First-principles data

Within HSE06//r2SCAN+rVV10, the reaction HBr(g) → Br(surface) + 1/2 H2(g) on initially bare Ge(100), with buckled dimers (p(2×2)), after adsorbing 9.4 Br per nm² (1.28 nm² cell) (remark: r2SCAN+rVV10 missed its lab check on metals; a rebuilt layer, which a real surface needn't reach) is found to have a ΔE_r averaged over coverage from 0 to this value of -0.79 eV.
A Ga atom (bonded to 4 O at 1.83 to 1.88 Å) in a-InGaZnO4 (low density, 5.24 g/cc) (no defects, quench #5) was studied in LAK on r2SCAN geometries (remark: such values missed their lab check; a learned potential made the glass), where its ⁷¹Ga quadrupole coupling C_Q (eQV_zz/h) equals -21.6 MHz.
Within PBEsol ΔSCF on r2SCAN+rVV10 geometries, an N atom (bonded to N) of intact adsorbed N2O on hydroxylated m-HfO2(-111) with terminal and bridging OH coverages of 2.3 and 2.3 nm⁻² (adsorption density 0.76 nm⁻²) (remark: its lab check passed, but had no case like this; less sure, as electrons probably drifted into a level that the hole pulls down) is found to have a N 1s core-level binding energy (CLBE, from the surface's pre-adsorption vacuum level, aligned to one measured peak) of 407.07 eV.
the reaction TaCp(CO)4* → Ta(CO)4* + (Cp)* on Si-terminated TaSi2(10-12) was studied in harmonic transition-state theory on RPBE//rev-vdW-DF2 (remark: the surface itself rearranges; DFT didn't follow the whole path; the reactant is unbound in this method, so this means little), where its log10(k_f/s⁻¹) at 200 °C equals 3.6, its log10(k_f/s⁻¹) at 300 °C equals 5.4 and its log10(k_f/s⁻¹) at 400 °C equals 6.6.
Within transition-state theory on optB88-vdW//r2SCAN+rVV10, Mo(CO)6 adsorbed on dried amorphous SiO2 surface exposing strained Si sites (free OH density 1.4 nm⁻²) (10 Pa gas pressure, 1.45 nm² cell) (remark: not checked against measurements; one patch of a glass that a learned potential made; the slab has a lower form) is found to have a log10 of the equilibrium fractional coverage by the intact molecule at 250 °C, ignoring reactions of -6.1.
Within one-shot HSE06 on r2SCAN+rVV10 orbitals and geometries, a freestanding Hf0.5Zr0.5O2 membrane with (100) faces and 6 cation layers, derived from the antipolar orthorhombic Pbca polymorph (pristine surface, alternating planes of hafnium and zirconium, indexed using lattice parameters 10.0, 5.2 and 5.1 Å) (remark: not checked against measurements; the k-mesh can miss a band edge) is found to have a mean IE of the two faces of 8.15 eV, a mean of the top- and bottom-surface EAs of 2.79 eV and a computed energy gap (counting any surface states) of 5.3 eV.
tetragonal lanthanum carbide (geometry optimized at the r²SCAN level) was studied in HSE06, where its Fermi velocity averaged over the Fermi surface equals 10.1 ×10⁵ m/s.
the gas-phase dissociation EtCOMe → CH3CH2C(O)CH2 + H (parent molecule: 2-butanone) was studied in ωB97M-V//ωB97X-D3(BJ) (remark: not checked against measurements), where its bond dissociation energy D_0 equals 4.07 eV.
Within rev-vdW-DF2, ZrCl4/TiN(100), clean surface (adsorbed as the whole molecule, 0.86 per square nanometre) is found to have a d_min(Zr_ads-N_surf) of 2.07 Å.
Within rev-vdW-DF2 with HSE06 band edges, Co on In's site in InAl7N8 [Cm] (an ordered alloy, with the pure elements as reservoirs) (remark: not checked against measurements) is found to have a defect formation energy with E_F halfway between the VBM and CBM of 1.15 eV and a stable charge state q at midgap E_F of 0.00 e.
Within r2SCAN+rVV10, single Li atom on freestanding pristine graphene (adatom at its adsorption site, supercell with 72 sheet atoms) is found to have a work function of the atom-bearing side of 2.90 eV.
SiH3SiHSiH3* → SiH3SiH* + SiH3* on the Si-terminated C49-TiSi2(021) surface (a < c < b) was studied in rev-vdW-DF2 (remark: this method missed its lab check; the saddle has no imaginary mode on a rigid slab), where its activation barrier relative to the adsorbed reactant equals 0.37 eV.
Cs (caesium) [Im-3m, no. 229] (geometry optimized at the r²SCAN level) was studied in r2SCAN, where its Sharvin conductance per unit area through the (001) plane equals 0.242 ×10¹⁵ S/m², its Sharvin conductance per unit area through the (110) plane equals 0.236 ×10¹⁵ S/m² and its Sharvin conductance per unit area through the (111) plane equals 0.242 ×10¹⁵ S/m².
The reaction [C2H3O2]* + HfCl4 → Cl* + [C2H3O2]HfCl3 at a full inhibitor layer of acetic acid (bound by AcOH + NH2* → C2H3O2* + NH3; 4.3 per nm²) on non-crystalline Si3N4 with 4.3 surface NH2 and 4.3 surface NH per square nanometer (10 Pa gas pressure, 1.16 nm² cell) was studied in transition-state theory on optB88-vdW//r2SCAN+rVV10 (remark: not checked against measurements; its edge-sharing tetrahedra may be unusually reactive; one patch of a glass that a learned potential made; the slab has a lower form; with estimated vibrations), where its common logarithm of the forward reaction rate coefficient (per second, from the adsorbed state) at 250 °C equals -13.7.
Within LDA on r2SCAN+rVV10 geometries, a proton sitting on O at the 180° domain wall parallel to (010) in the polar orthorhombic Pca2₁ phase of HfO2 (opposite tetragonal distortion in the two domains, polar layers in registry, Pbca at the wall, q = +1, defect at (0.25, 0.75, 0.25) in the paraelectric parent cell, 3-fold O site, areal defect density 1/(53 Å²)) (remark: not checked against measurements; uncorrected for its images' field, which can attract the wall) is found to have a trapping energy of the defect at the domain wall, positive if attractive of 0.011 eV and an abs(ΔE) between the two domains of 0.001 eV.
Within PBEsol, an interstitial Ar atom (Ar_i) in CoSi2 (cobalt disilicide) [Fm-3m, no. 225] (remark: not checked against measurements; a host atom left its site as it relaxed; may depend on the cell's size) is found to have a ΔE_f relative to the most stable Ar site (Co-rich limit set by E_f = 0 for a native defect) of 2.92 eV, a ΔE_f relative to the most stable Ar site (Si-rich limit set by E_f = 0 for a native defect) of 3.77 eV and a relative formation energy of Ar (most stable site = 0) at chemical potentials midway between the two limits of 3.34 eV.